Calculated properties

## ordered Mg0.125Zn0.875Se (F-43m), Cu on the Zn site (CuZn), ordered alloy, Wyckoff position 4b, coordinated by 4 Se at an average distance of 2.47 Å
DD-RSH-CAM results
remark: this method missed its lab check on levels
emission width at 300 K (electron capture at charge 0): 0.25 eV

## ordered Ga0.125Al0.875N (Cm), Nb on the Ga site (NbGa), alloy with ordered site occupancies
HSE06 results
emission width at 300 K (hole capture at charge +1): 0.64 eV

## AlSb (F-43m), Rh on Al's site
DD-RSH-CAM results
emission width at 300 K (hole capture at charge -2): 0.29 eV

## Al8SbAs7 (F-43m), Pb on Al's site, an ordered alloy, on the 16e site with 4 As neighbours at a mean 2.48 Å
HSE06 results
remark: this method missed its lab check on levels
emission width at 300 K (hole capture at charge 0): 0.25 eV

## Ge4SeS3 (P-1), Ga on Ge's site, an ordered alloy, on the 2i site with 3 S neighbours at a mean 2.44 Å
HSE06 results
remark: a charge may not be stable; not checked against measurements
emission width at 300 K (electron capture at charge 0): 0.38 eV

## InAl3P4 (P-43m), Pt on Al's site, an ordered alloy
HSE06 results
emission width at 300 K (hole capture at charge -1): 0.27 eV

## ordered Ga0.25Al0.75P (P-43m), Rh on the Ga site (RhGa), alloy with ordered site occupancies
HSE06 results
emission width at 300 K (hole capture at charge -1): 0.27 eV

## Si2CN4 (Aea2), Sc on the Si site (ScSi)
HSE06 results
remark: not checked against measurements
emission width at 300 K (electron capture at charge 0): 0.54 eV

## Pb2ZrTiO6 (R3m), Ag interstitial defect (Ag(i))
HSE06 results
remark: a lower state may be missing; this method missed its lab check on levels
emission width at 300 K (electron capture at charge +2): 0.66 eV

## rutile TiO2 (P42/mnm), Fe on Ti's site
HSE06 results
remark: this method missed its lab check on levels
emission width at 300 K (hole capture at charge -2): 0.63 eV

## ordered In0.5Al0.5P (P-4m2), Ti on the In site (TiIn)
DD-RSH-CAM results
remark: this method missed its lab check on levels
emission width at 300 K (hole capture at charge -1): 0.24 eV

## cubic ZnTe, Bi on the Zn site (BiZn)
DD-RSH-CAM results
emission width at 300 K (hole capture at charge 0): 0.34 eV

## ordered Hf0.5Zr0.5O2 (P-1), Ag on the Hf site (AgHf), alloy with ordered site occupancies
DD-RSH-CAM results
emission width at 300 K (hole capture at charge -3): 0.69 eV

## rhombohedral BaTiO3, Br on the O site (BrO)
HSE06 results
remark: this method missed its lab check on levels
emission width at 300 K (hole capture at charge 0): 0.71 eV

## ordered Mg0.75Cd0.25Te (P-43m), Ag on the Cd site (AgCd), alloy with ordered site occupancies
HSE06 results
emission width at 300 K (electron capture at charge 0): 0.27 eV

## zinc-blende AlP, Pd interstitial defect (Pd(i))
HSE06 results
remark: a lower state may be missing; this method missed its lab check on levels
emission width at 300 K (electron capture at charge +1): 0.27 eV

## MgAl2O4 spinel (Fd-3m), Bi on Al's site
DD-RSH-CAM results
remark: a charge may not be stable
emission width at 300 K (electron capture at charge +1): 0.82 eV

## YAl3N4 (Cm), Cd on the Y site (CdY), alloy with ordered site occupancies
DD-RSH-CAM results
remark: this method missed its lab check on levels
emission width at 300 K (electron capture at charge 0): 0.53 eV

## ordered Ga0.875Al0.125As (F-43m), W on the Al site (WAl), alloy with ordered site occupancies
DD-RSH-CAM results
emission width at 300 K (hole capture at charge 0): 0.23 eV

## ordered In0.125Al0.875N (Cm), B on the In site (BIn), alloy with ordered site occupancies
HSE06 results
emission width at 300 K (electron capture at charge +1): 0.73 eV

## Aurivillius-phase SrBi2Ta2O9 (Cmc21), interstitial Pd
DD-RSH-CAM results
remark: a lower state may be missing; this method missed its lab check on levels
emission width at 300 K (hole capture at charge +1): 0.78 eV

## B-Nb2O5 (C2/c), interstitial Ni
DD-RSH-CAM results
remark: a lower state may be missing; this method missed its lab check on levels
emission width at 300 K (electron capture at charge +3): 0.68 eV

## 2H-MoTe2 (P6_3/mmc), I on the Te site (ITe)
HSE06 results
remark: this method missed its lab check on levels
emission width at 300 K (hole capture at charge 0): 0.24 eV

## ZrSiO4 (I41/amd), vanadium (V, which isn't a vacancy) on Si's site
HSE06 results
remark: this method missed its lab check on levels
emission width at 300 K (electron capture at charge +1): 0.79 eV